Calculated properties

formula & space group & functional & Ziman resistivity ρ$_{e}$-ph at T = 77 K (r²SCAN plus SOC correction, if any) [μΩ·cm] \\
\hline
CaPdSn$_{2}$ & No. 63 & the Boltzmann equation for a metal (r²SCAN, scaled by Ziman's formula, with PBEsol's spin-orbit correction) & 4.28 \\
W2AlSi3 & P4mm & the Boltzmann equation for a metal (r²SCAN, scaled by Ziman's formula, with PBEsol's spin-orbit correction) & 2.50 \\
ScTeS & Cmcm & the Boltzmann equation for a metal (r²SCAN, scaled by Ziman's formula, with PBEsol's spin-orbit correction) & 5.76 \\
half-Heusler MgPdSb & - & the Boltzmann equation for a metal (r²SCAN, scaled by Ziman's formula, with PBEsol's spin-orbit correction) & 1.97 \\
ZrW$_{7}$ & No. 229 & the Boltzmann equation for a metal (r²SCAN, scaled by Ziman's formula, with PBEsol's spin-orbit correction) & 0.77 \\
TiW$_{7}$ & No. 123 & the Boltzmann equation for a metal (r²SCAN, scaled by Ziman's formula, with PBEsol's spin-orbit correction) & 0.70 \\
Zr$_{3}$PbO & No. 63 & the Boltzmann equation for a metal (r²SCAN, scaled by Ziman's formula, with PBEsol's spin-orbit correction) & 25.41 \\
hafnium tin carbide MAX phase & - & the Boltzmann equation for a metal (r²SCAN, scaled by Ziman's formula, with PBEsol's spin-orbit correction) & 2.78 \\